According to ωB97M-V//ωB97X-D3(BJ), gaseous Te(OiPr)2 (name: diisopropoxotellurium) (remark: not checked against measurements) has a vertical ionization energy of 8.02 eV, an adiabatic ionization energy of 7.62 eV, an adiabatic electron affinity of 1.17 eV and an anion vertical detachment energy of 2.87 eV.
At the CCSD(T)//ωB97X-D3(BJ) level, gaseous SbCl2(NEtMe) (name: dichloro(ethylmethylamido)antimony) (remark: not checked against measurements) shows a vertical ionization energy of 8.77 eV, an adiabatic electron affinity of 1.41 eV and an anion vertical detachment energy of 2.78 eV.
At the B2GP-PLYP-D3(BJ)//ωB97X-D3(BJ) level, gaseous VO(OEt)3 (name: triethoxooxovanadium) (remark: not checked against measurements; spin-contaminated) shows a vertical ionization energy of 9.95 eV.
According to r2SCAN-D4//ωB97X-D3(BJ), gaseous SeMe(tBu) (name: (tert-butyl)(methyl)selenium) (remark: this method's mean absolute error is over its lab check's limit) has a vertical ionization energy of 7.90 eV.
At the CCSD(T)//ωB97X-D3(BJ) level, gaseous FeI2(CO)2 (name: dicarbonyldiiodoiron) (remark: not checked against measurements; a ground state's spin is unsure; this method's vertical and adiabatic electronic energies are in an impossible order, so at least one is poor) shows a vertical ionization energy of 8.45 eV and an adiabatic ionization energy (the cation is rearranged) of 8.64 eV.
At the B2GP-PLYP-D3(BJ)//ωB97X-D3(BJ) level, gaseous S(OtBu)2 (name: bis(tert-butoxo)sulfur) (remark: not checked against measurements) shows a vertical ionization energy of 7.97 eV, an adiabatic ionization energy of 7.36 eV, an adiabatic electron affinity of 0.12 eV and an anion vertical detachment energy of 2.34 eV.
According to ωB97M-V//ωB97X-D3(BJ), gaseous BCl2(hfac) (name: dichloro(hexafluoroacetylacetonato)borane) (remark: not checked against measurements) has a vertical ionization energy of 10.89 eV, an adiabatic ionization energy of 10.08 eV, a vertical electron affinity of 2.42 eV, an adiabatic electron affinity of 3.03 eV and an anion vertical detachment energy of 3.51 eV.